DFT results

Within r2SCAN meta-GGA, Fe2Ir (space group C2/m) (remark: metallic, and in good metals electrons carry most of the heat) is found to have a Pugh ratio (K/G) of 2.42, a longitudinal sound velocity of 5.20 km/s, a S-wave velocity V_S of 2.68 km/s, a Debye velocity of 3.00 km/s, a θ_D of 380 K and a lower limit of lattice thermal conductivity of 1.1 W m-1 K-1.

triclinic C17H20N2O (space group P1) was studied in r2SCAN+rVV10, where its effective mass of holes at 12° to the b-axis equals 7.7 m_e, its hole effective mass at 18° from [011] equals 29 m_e and its effective mass of holes at 9° to the bc-plane normal equals 36 m_e.